DFT results

| formula | space group | case | theory | remark | result |
|---|---|---|---|---|---|
| TiIn₃O₆ | #146 | - | MACE-MPA-0 (machine-learned potential) | - | shear modulus (VRH average) 51.50 GPa; Young's modulus (Voigt–Reuss–Hill average) 137.9 GPa; highest Γ-point phonon frequency of the simulation cell 486.9 1/cm; mixing enthalpy with respect to R3̄c Ti₂O₃ and R3̄c In₂O₃ 35.27 meV atom⁻¹; polycrystalline Poisson's ratio ν (Hill average) 0.339; longitudinal sound velocity v_l (polycrystalline) 5.743 km/s |
| NiZn | - | film with its surfaces parallel to the (110) planes, approximately 12 Å thick, with Li on the outermost Zn sites | DFT-PBE | doubtful | D(E) averaged from about 0.2 eV below to about 0.2 eV above E_F 0.504 states/eV per atom |
| Si₂CGe | #156 | - | DFT-PBEsol | - | a-axis lattice constant 3.446 Å; unit cell dimension c 11.80 Å |
| SiO2 | P1 | neutral O vacancy (site 4 of 8), 24-atom cell | DFT-PBE | - | mean radial displacement of the defect's first coordination shell (positive outward) -0.210 Å; maximum host-atom displacement 0.392 Å |